Computed values

rev-vdW-DF2 run on solid Co(C8H8)(C5H5) (C8H8 has SMILES C1=CC=CC=CC=C1), 4 formula units per primitive cell of the P21/c molecular crystal finished: average cobalt–carbon bond length = 2.049 angstrom, nearest C–H distance between neighboring molecules = 2.59 angstrom, closest intermolecular H···H contact = 2.14 angstrom, closest intermolecular C···C contact = 3.46 angstrom, nearest Co–C distance between neighboring molecules = 4.18 angstrom